First-principles data

| compound | space group | case | method | remark | result |
|---|---|---|---|---|---|
| ordered Ga0.4Al0.6As | R3m | - | DFT (LDA) | - | hole effective mass m_h* harmonically averaged over directions 0.122 m_e |
| Zn6SSe5 | Cm | - | DFT-PBE | - | hole effective mass m_h* harmonically averaged over directions 0.242 m_e; Hill-averaged shear modulus G_H 28.12 GPa; polycrystalline Young's modulus (Hill) 72.73 GPa; Voigt-Reuss-Hill Poisson ratio ν_VRH 0.293; longitudinal wave velocity of the polycrystalline aggregate 4.418 km/s |
| Sr2Ca2SnGe | Pmn21 | - | RPBE+D3 | - | hole effective mass m_h* harmonically averaged over directions 0.372 m_e |
| Bi2Sb2Se3STe2 | Pm | 2D sheet, 1L nanosheet | PBE+D3(BJ) | doubtful | hole effective mass m_h* harmonically averaged over directions 0.583 m_e |
| Ba2SrTi3O9 | P-3m1 | - | DFT-PBE | doubtful | hole effective mass m_h* harmonically averaged over directions 1.149 m_e |
| HfZrSn2O8 | P-1 | - | DFT-PBEsol | - | hole effective mass m_h* harmonically averaged over directions 1.709 m_e; E_mix (ref. HfZr3O8 and HfSn3O8, both C2/m) 21.59 meV/atom |
| ordered Ge0.5Si0.5O2 | C2221 | - | DFT-r2SCAN | - | hole effective mass m_h* harmonically averaged over directions 2.580 m_e |
| ordered Al0.5Ga0.5Cl3 | C2 | - | PBEsol+D3 | - | hole effective mass m_h* harmonically averaged over directions 1.504 m_e |
| Ti2Sn3S10 | C2/m | - | vdW-DF-cx | - | hole effective mass m_h* harmonically averaged over directions 0.575 m_e |
| ScGaAlInO6 | R3 | - | DFT (LDA) | - | hole effective mass m_h* harmonically averaged over directions 1.632 m_e; Hill-averaged shear modulus G_H 91.07 GPa; polycrystalline Young's modulus (Hill) 236.9 GPa; C11 373.1 GPa; C12 183.0 GPa; C13 116.2 GPa |
| Ba6SiGeO10 | I-42m | - | DFT-PBEsol | doubtful | hole effective mass m_h* harmonically averaged over directions 1.125 m_e |
| Sc2Zn2InGaO8 | Cm | - | DFT-PBEsol | doubtful | hole effective mass m_h* harmonically averaged over directions 2.015 m_e |
| CaMg3Te8 | R-3 | - | DFT-PBE | - | hole effective mass m_h* harmonically averaged over directions 0.517 m_e |
| MoSeTe | P63mc | - | DFT (LDA) | - | hole effective mass m_h* harmonically averaged over directions 0.968 m_e |
| CsK3Ag2SbBi | Pm | - | DFT (LDA) | doubtful | hole effective mass m_h* harmonically averaged over directions 1.992 m_e |
| OsRuP4 | P21/c | - | GLLB-SC | - | hole effective mass m_h* harmonically averaged over directions 0.335 m_e |
| WMoSTe3 | Imm2 | - | rev-vdW-DF2 | - | hole effective mass m_h* harmonically averaged over directions 0.631 m_e |
| ordered In0.5Ga0.5Se | R3m | - | PBEsol+D3(BJ) | doubtful: the gap is so narrow that the bands may be inverted | hole effective mass m_h* harmonically averaged over directions 0.093 m_e |
| orthorhombic GeS | - | 2D sheet, 2-layer slab | GLLB-SC | doubtful | hole effective mass m_h* harmonically averaged over directions 1.627 m_e |
| PbGe2Si3C6 | P31m | - | LAK | - | hole effective mass m_h* harmonically averaged over directions 0.491 m_e |
| Si5C7 | P1 | - | DFT-r2SCAN | - | hole effective mass m_h* harmonically averaged over directions 0.360 m_e |
| BaSrTi2O6 | Fm-3m | - | DFT-PBEsol | doubtful | hole effective mass m_h* harmonically averaged over directions 1.125 m_e |
| B2O3 | R-3c | sheet, 1 layer | DFT (LDA) | - | hole effective mass m_h* harmonically averaged over directions 1.259 m_e |
| Sb2S3 | R-3m | 2D sheet, 3-layer slab | rev-vdW-DF2 | - | hole effective mass m_h* harmonically averaged over directions 2.932 m_e |
| ordered Mg0.5Zn0.5Se | R3m | - | GLLB-SC | - | hole effective mass m_h* harmonically averaged over directions 0.394 m_e |
| Li3AgF4 | Im-3m | - | DFT-PBEsol | doubtful | hole effective mass m_h* harmonically averaged over directions 1.180 m_e |
| ScGaAl6N8 | P1 | - | DFT-r2SCAN | - | hole effective mass m_h* harmonically averaged over directions 2.006 m_e |
| AgBiTeCl2 | Cmcm | - | DFT-PBEsol | doubtful | hole effective mass m_h* harmonically averaged over directions 1.135 m_e |
| Cd2Zn2SnGeO8 | Pmm2 | - | DFT-PBEsol | doubtful | hole effective mass m_h* harmonically averaged over directions 2.574 m_e |
| HfZrBr7Cl | P1 | - | rVV10 | doubtful | hole effective mass m_h* harmonically averaged over directions 1.356 m_e |
| Bi2InSbS2Te4 | Pm | 2D sheet, 1L nanosheet | DFT (LDA) | - | hole effective mass m_h* harmonically averaged over directions 0.639 m_e |
| Mg4TeSSe2 | P2/m | - | DFT-PBEsol | - | hole effective mass m_h* harmonically averaged over directions 0.329 m_e; E_mix (ref. Mg2SSe and Mg2TeSe, both R-3m) 37.78 meV/atom |